Computed values

compound; space group; case; theory; remark; result
amorphous Al2O3/amorphous Si3N4 heterostructure; -; "N atom (bonded to 3 Si at 1.68 to 1.75 Å; 3.9 Å into the amorphous Si3N4 from the interface) in a stack"; PBEsol ΔSCF on HSE06 geometries; "atoms' shifts narrowly missed their lab check; one small model of the interface"; "core-level N 1s binding-energy shift (relative to the mean line inside the amorphous Si3N4) 0.13 eV; initial-state part of the N 1s shift (relative to the mean line inside the amorphous Si3N4) 0.22 eV; final-state (screening) part of the N 1s shift (relative to the mean line inside the amorphous Si3N4) -0.09 eV"
iPrOH adsorbed on α-cristobalite SiO2(101) with 2.4 OSiMe3 and 2.4 OH per nm²; -; molecular adsorption, coverage 0.61 nm⁻²; r2SCAN+rVV10; "not checked against measurements; one of several forms of this termination"; adsorption energy (negative if bound) -0.83 eV
Ge–O bond breaking by HF(aq) in the oxide of SiGe modeled as a GeF3-OSiH3 cluster; -; 3 additional explicit water molecules, 1 M etchant, associative mechanism; r2SCAN-D4/SMD//B3LYP-D4; "this method missed its lab check; in ωB97M-V/SMD it lies below a neighboring minimum, so is no barrier from that side"; "Gibbs energy of the third transition state relative to the separated reactants (H transfer, 25 °C) -62.3 kJ/mol; Gibbs energy of the fourth transition state relative to the separated reactants (H transfer, 25 °C) -46.1 kJ/mol"
6-atom Cu cluster on the bare AlN(10-10) surface; -; no chemical reaction with the support; PBEsol; "the same calculation in r2SCAN+rVV10 missed its lab check; the flat form isn't level"; energy of the heaped or upright form less the flat-lying form 0.22 eV
oxygen vacancy in amorphous indium–gallium oxide (In:Ga atomic ratio 2:1); -; realization no. 4 of the 180-atom cell; HISS + transition-state theory with r2SCAN prefactors; "a learned potential made the glass; not checked against measurements; the highest saddle's energy is only estimated"; "activation energy of the defect's diffusivity (charge +2, 100 to 400 °C) 1.76 eV; log10 of the diffusivity's Arrhenius prefactor in cm²/s (charge +2, 100 to 400 °C) -0.7"
HfZrO4; Cmmm; interstitial Zn; HSE06; "a lower state may be missing; a less sure level; a charge may not be stable; the host's gap may be too narrow; this method missed its lab check"; "transition level above valence band (+2/+1) 5.09 eV; transition level below conduction band (+2/+1) 0.23 eV; transition level above valence band (+1/0) 5.13 eV; transition level below conduction band (+1/0) 0.19 eV"
N-Si2 dangling bond near the polar GaN/Si3N4 interfaces; -; 2.4 Å into the amorphous Si3N4 from interface 2, the N face, (000-1), of GaN against Si3N4, total charge +1, reaction: N-H + H on an anion → bare N + H2; r²SCAN; "one path at one site in one model; a lower spin state wasn't relaxed; only H's modes are counted; not checked against measurements"; "zero-point correction to the forward barrier (with hydrogen) -0.331 eV; zero-point correction to the forward barrier (with deuterium) -0.234 eV; zero-point correction to the reverse barrier (with hydrogen) -0.102 eV; zero-point correction to the reverse barrier (with deuterium) -0.072 eV; zero-point correction to the reaction energy (with hydrogen) -0.229 eV; zero-point correction to the reaction energy (with deuterium) -0.162 eV"
MoCl5(ads) on Mo5Si3(110) with Si termination; -; -; rev-vdW-DF2; this method missed its lab check; "adsorption energy (negative if bound) -3.91 eV; formation energy (against Mo(s), HCl(g) and H2(g)) -4.58 eV"
the gas-phase reaction IrCp(C4H6) → Ir(C4H6) + Cp; -; C4H6: butadiene; PBE0-D3(BJ); not checked against measurements; "bond dissociation enthalpy at 298 K 522.0 kJ/mol; reaction entropy at 298 K and 1 bar 222 J/(mol K)"
thermal ALD of CoSi on Co/Si-terminated CoSi(100) using Co(CO)3(NO) and then SiH3CH3; -; doses: 10 Pa for 2 s then 100 Pa for 10 s, with 5 s purges; a mean-field microkinetic model on rev-vdW-DF2 (worse than guessing on published processes); "this model missed its lab check; growth from the precursor alone may be false; the model has no sink for the precursor's carbon, so any that stays limits growth; saturation is unsure, as dense layers rebuild the surface; self-limited growth, off the film's composition, with solid C favoured; the amount may depend on the film's assumed reach; the precursor alone deposits more if its residues can form a compound; may be a numerical spike; growth that counts as self-limited may still rise with the dose"; "net Co growth per cycle (200 °C) 8.6 atoms/nm²; net Si growth per cycle (200 °C) 17 atoms/nm²"
dissociation of aqueous [Co(NH2OH)(H2O)5]²⁺ into [Co(NH2OH)(OH)(H2O)4]⁺ and H⁺; -; ligand, in any protonation state: hydroxylamine; ωB97M-V/C-PCM//B3LYP-D4 with no outer waters and a literature proton hydration energy; the same calculation in ωB97M-V/SMD missed its lab check; pKa at 25 °C 2.3
pristine α-MoO3(010); -; ligand transfer O* + COF2 → O-COF* + F*, which hands F to a top Mo atom (originally bonded to 6 O), periodic surface cell, 1.29 nm² in area; HSE06-D3(BJ)//r2SCAN+rVV10; "not checked against measurements; the slab may be too thin"; "activation barrier (from the adsorbed state) 1.85 eV; transition-state energy (relative to the separated reactants) 1.65 eV; reverse barrier 1.21 eV; overall barrier (largest rise from any state to a later one) 1.85 eV"
low-density amorphous InGaZnO4 (5.53 g/cm³); -; "O atom (bonded to 1 In, 1 Ga and 2 Zn; to 1 In and 2 Ga without the defect; 2.90 Å from the defect) at interstitial H (charge -1; as a hydroxyl; nearest metals Zn at 2.4 Å, Ga at 2.5 Å, In at 2.5 Å, In at 2.8 Å and Ga at 3.2 Å)"; LAK on r2SCAN geometries; "such values missed their lab check; a learned potential made the glass; metals trap two of the electrons, and in HSE06 such forms are almost never as stable as charge +1; includes a lasting rearrangement of the glass; the sign means little, as η is near 1"; quadrupole coupling C_Q of ¹⁷O 1.94 MHz
fluorinated rutile SnO2 (110) facet with 4.7 × 10¹⁴ terminal F/cm² and 4.7 × 10¹⁴ bridging F/cm², after replacement of 3.1 × 10¹⁴ O/cm² by 2 F each; -; reaction O(surface) + 2 HF(g) → 2 F(surface) + H2O(g), periodic surface cell, 1.29 nm² in area; HSE06//r2SCAN+rVV10; "not checked against measurements; a rebuilt layer, which a real surface needn't reach; sensitive to the slab's thickness"; "mean reaction energy (from zero up to this coverage) -0.27 eV; mean reaction energy (from 2.3 per nm² up to this coverage) -0.60 eV"
copper (Cu); Fm-3m, no. 225; substitutional Ga on the Cu site at the 1/2⟨110⟩ edge dislocation, b = 1/2⟨110⟩, line direction ⟨112⟩, slip plane (111), defect spacing of 8.7 Å along the line; PBEsol; -; "distance from Ga to its nearest atom (in the bulk) 2.54 Å; Löwdin charge of Ga (in the bulk) -1.50 e"
alpha-gallium(III) oxide; R-3c, no. 167; Y substitutional on Ga (YGa); r²SCAN; -; Bader charge of the Y atom (defect charge 0) 2.22 e
silicon (Si); -; Ga–Sn defect pair (GaSi–SnSi), charge 0, spin 1/2, about C3v symmetry, nucleus: Si with 3 Si at 2.34 to 2.35 Å and 1 Sn at 2.53 Å, 2.53 Å from the atom with the most spin, mean of 3 alike; HSE06; probably depends on the cell's size; "net spin on the atom (in its Voronoi cell) 0.026 electrons; net p spin on the atom (in its PAW sphere) 0.009 electrons; net d spin on the atom (in its PAW sphere) 0.002 electrons"
O segregated at the Σ9 (114)[1-10] symmetric tilt grain boundary in bcc Mo; -; one solute per 0.84 nm² of boundary area; RPBE; only its sign in r2SCAN was checked against measurements; Rice-Wang change in the work of separation per solute atom (negative if embrittling) (solute left where the cleavage finds it) -1.50 eV
a Ge dangling bond (backed by two Ge and one O) with B in place of the Ge near the interface of Al2O3 on Ge(001); -; 0.8 Å into the Ge from interface 1, the upper (001) face of Ge against Al2O3; r²SCAN; "one site in one model; the defect moves or rebonds away from this site; the same calculation in HSE06 missed its lab check"; transition level above valence band of Ge (0/-1) 0.14 eV
pseudomorphic Ni on Ti(0001); -; -; r2SCAN+rVV10; "this method missed its lab check on wetting; the slab's magnetism may be an artefact"; "energy per atom to add monolayer 1 from the unstrained bulk metal (negative if it wets) -0.13 eV; energy per atom to add monolayer 2 from the unstrained bulk metal 0.76 eV; energy per atom to add monolayer 3 from the unstrained bulk metal 0.56 eV; change in surface energy from the first monolayer, against the bulk metal -0.28 J/m²; binding energy per atom of the first monolayer against free atoms (positive if bound) 4.98 eV; energy per atom to bury the first monolayer under the substrate's top layer 0.14 eV"
gas-phase reaction SiMe3I → SiMe3 + I; -; -; a collision-limit estimate on CCSD(T)//PBE0-D3(BJ); not checked against measurements; "log10 of an upper bound on the high-pressure rate constant in s⁻¹ (200 °C) -20.6; log10 of an upper bound on the high-pressure rate constant in s⁻¹ (300 °C) -14.1; log10 of an upper bound on the high-pressure rate constant in s⁻¹ (400 °C) -9.6"
β-Si3N4(0001) slab terminated by 6.0 NH2 and 6.0 NH per square nanometer of surface; -; "F atom (bonded to C; 1.7 Å above the adsorbate-free surface's top heavy atom; one of 3 alike) of intact adsorbed hexafluoroacetylacetone (enol), surface coverage 0.67 nm⁻²"; r2SCAN+rVV10; at best metastable, as a reacted form is lower; bond length F-C 1.35 Å
the reaction CH3C(C)NCHC* → CH2C(C)NCHC* + H* on Ni(111); -; -; r2SCAN+rVV10//rev-vdW-DF2; the same calculation in rev-vdW-DF2 missed its lab check; activation barrier from the adsorbed reactant 1.39 eV
gas-phase reaction Ru(iPr-amd)3 + H2O → Ru(OH)(iPr-amd)2 + HiPr-amd; -; iPr-amd: N,N'-diisopropylacetamidinato; transition-state theory on r2SCAN-D4//PBE0-D3(BJ); "not checked against measurements; the saddle lies below the separated products; the barrier from the reactants' complex may be much higher"; "log10 of the rate per molecule in s⁻¹ under 100 Pa of the co-reactant (200 °C) -4.5; log10 of the rate per molecule in s⁻¹ under 100 Pa of the co-reactant (300 °C) -3.4; log10 of the rate per molecule in s⁻¹ under 100 Pa of the co-reactant (400 °C) -2.6"